Simulation summary

When a sheet of WSSe [R3m] (2 layers) is calculated with PBE+D3(BJ), the cleavage energy is 0.63 J/m2.